Calculated properties

With transition-state theory on rev-vdW-DF2//r2SCAN+rVV10, we obtain for tetrakis(dimethylamido)hafnium adsorbed on a full inhibitor layer of isopropanol (bound by iPrOH + OH* → C3H7O* + H2O; 5.0 per nm²) on amorphous HfO2 film surface with an areal OH density of 6.7/nm² (1.19 nm² cell, gas at 10 Pa) (remark: not checked against measurements; one patch of a glass that a learned potential made; with estimated vibrations) a log10(equilibrium coverage) of the molecularly adsorbed species at 250 °C, as a fraction of sites and with reactions neglected of -10.0.